Simulation summary

Task: estimate the DFT-r2SCAN result for Ga2SbP [I-42d].
Answer: √⟨u²⟩ per Cartesian component for Ga at 0 K 0.043 Å, √⟨u²⟩ per Cartesian component for Sb at 0 K 0.037 Å and √⟨u²⟩ per Cartesian component for P at 0 K 0.048 Å

Task: estimate the DFT-r2SCAN result for KNaGeO3 [Pna21].
Answer: √⟨u²⟩ per Cartesian component for K at 0 K 0.063 Å, √⟨u²⟩ per Cartesian component for Na at 0 K 0.063 Å, √⟨u²⟩ per Cartesian component for Ge at 0 K 0.038 Å and √⟨u²⟩ per Cartesian component for O at 0 K 0.064 Å

Task: estimate the r2SCAN+U result for La2CoHfO6 [P21/c].
Answer: √⟨u²⟩ per Cartesian component for La at 0 K 0.034 Å, √⟨u²⟩ per Cartesian component for Co at 0 K 0.040 Å, √⟨u²⟩ per Cartesian component for Hf at 0 K 0.028 Å and √⟨u²⟩ per Cartesian component for O at 0 K 0.058 Å

Task: estimate the DFT-r2SCAN result for half-Heusler MgNiSb.
Answer: √⟨u²⟩ per Cartesian component for Mg at 0 K 0.057 Å, √⟨u²⟩ per Cartesian component for Ni at 0 K 0.044 Å and √⟨u²⟩ per Cartesian component for Sb at 0 K 0.035 Å

Q: What does DFT-r2SCAN give for MnAlGe [Pnma]?
A: The √⟨u²⟩ per Cartesian component for Mn at 0 K is 0.043 Å, the √⟨u²⟩ per Cartesian component for Al at 0 K is 0.054 Å and the √⟨u²⟩ per Cartesian component for Ge at 0 K is 0.042 Å.

Q: What does r2SCAN+U give for Ga4Cr2O9 [P-3c1]?
A: The √⟨u²⟩ per Cartesian component for Ga at 0 K is 0.035 Å, the √⟨u²⟩ per Cartesian component for Cr at 0 K is 0.035 Å and the √⟨u²⟩ per Cartesian component for O at 0 K is 0.050 Å.

Q: What does r2SCAN+rVV10 give for hexagonal BaBr2 [P-62m]?
A: The √⟨u²⟩ per Cartesian component for Ba at 0 K is 0.044 Å and the √⟨u²⟩ per Cartesian component for Br at 0 K is 0.052 Å.

Q: What does DFT-r2SCAN give for Ni2MnAl [Fm-3m]?
A: The √⟨u²⟩ per Cartesian component for Ni at 0 K is 0.042 Å, the √⟨u²⟩ per Cartesian component for Mn at 0 K is 0.040 Å and the √⟨u²⟩ per Cartesian component for Al at 0 K is 0.048 Å.

Q: What does DFT-r2SCAN give for LiAlCl4 [P21/c]?
A: The √⟨u²⟩ per Cartesian component for Li at 0 K is 0.116 Å, the √⟨u²⟩ per Cartesian component for Al at 0 K is 0.060 Å and the √⟨u²⟩ per Cartesian component for Cl at 0 K is 0.070 Å.

Task: estimate the DFT-r2SCAN result for olivine-type NaGdGeO4.
Answer: √⟨u²⟩ per Cartesian component for Na at 0 K 0.064 Å, √⟨u²⟩ per Cartesian component for Gd at 0 K 0.032 Å, √⟨u²⟩ per Cartesian component for Ge at 0 K 0.036 Å and √⟨u²⟩ per Cartesian component for O at 0 K 0.059 Å

Task: estimate the DFT-r2SCAN result for PtCrSnO6 [P42nm].
Answer: √⟨u²⟩ per Cartesian component for Pt at 0 K 0.024 Å, √⟨u²⟩ per Cartesian component for Cr at 0 K 0.035 Å, √⟨u²⟩ per Cartesian component for Sn at 0 K 0.029 Å and √⟨u²⟩ per Cartesian component for O at 0 K 0.052 Å

Q: What does DFT-r2SCAN give for CaMn4Al8 [I4/mmm]?
A: The √⟨u²⟩ per Cartesian component for Ca at 0 K is 0.049 Å, the √⟨u²⟩ per Cartesian component for Mn at 0 K is 0.041 Å and the √⟨u²⟩ per Cartesian component for Al at 0 K is 0.053 Å.